Simulation summary

When a neutral Sr vacancy (site 1 of 2) in Ga2TaSr3O9 (P-3m1, trigonal) (30-atom host supercell) is calculated with r2SCAN+SOC, the DOS within ~0.4 eV of EF is 0.611 states/eV per atom.
We ran r2SCAN on the (110) surface of La2AuP2O (C2/m) (8.0 Å film) and found that its calculated lowest direct bandgap is 0.682 eV.
When a neutral Cu vacancy in Cu2AuY3Mg3 (P31m, trigonal) (27-site supercell, all Δμ = 0 relative to the elemental phases) is calculated with r2SCAN, the E_f is 1.04 eV.
We ran OFR2 on ZnAu3Ca4 (Pmm2, orthorhombic) and found that its DOS within ~0.4 eV of EF is 0.584 states/eV per atom.
When Au2Rb4O (C2/m, monoclinic) is calculated with PBEsol, the B0 is 15 GPa.
When Be4RbAs3 (P4/mmm, tetragonal) is calculated with PBE0, the calculated largest Eg near the Fermi energy is 1.688 eV and the calculated HOMO-LUMO energy gap ΔEHL is 1.688 eV.
We ran PET-OMat-S (machine-learned potential) on the (010) surface of ordered Cd0.25Zn0.75S0.75Se0.25 (Cm, monoclinic) (film 5.9 angstroms in thickness) and found that its γ_surf is 0.34 J m⁻².
We ran BEEF-vdW on the (111) surface of Mg2C (Fm-3m) (12.5 Å film) and found that its γ_surf is 0.94 J m⁻².
We ran HSE12 on CdPb4S3Te2 (C2/m, monoclinic) and found that its calculated E_gap is 1.20 eV.
When the (001) surface of CdHfF6 (Fm-3m) (8.4 Å film) is calculated with r2SCAN, the valence band maximum below the vacuum level is 10.33 eV.
We ran r2SCAN on an In substitutional on Hf in ordered Hf0.5Ti0.5Te2 (Imma, orthorhombic) (1/4 substitution) and found that its lattice parameter along the a axis is 7.876 Å, its b is 8.204 Å, its c-axis lattice parameter is 11.41 Å, its doped-site bond distance d_avg, averaged over the 6 nearest neighbours is 2.971 Å and its relative change in volume per atom is 1.332 %.
When the (11-20) surface of NiRu (P3m1, trigonal) (film 5.2 angstroms in thickness) is calculated with PBEsol, the net magnetic moment μ is 0.27 μ_B/atom.
We ran r2SCAN on Au substituting for Zn in Cd2ZnS2Se (Cm) (1 in 5) and found that its total spin moment ms of the cell is 0.999 μ_B and its maximum local spin moment is 0.252 μ_B.
We ran r2SCAN on the (001) surface of Mg8PdAu2 (Immm) (12.5 Å film) and found that its DOS within ~0.2 eV of EF is 0.360 states/eV per atom.
When Sc4AgCu (P4/mmm) is calculated with r2SCAN, the DOS spin polarization near EF is 14.19 % and the maximum local spin moment is 0.544 μ_B.
We ran PBEsol on ordered Hf1.5Zr0.5Pd (P4mm, tetragonal) and found that its formation enthalpy is -0.52 eV/atom.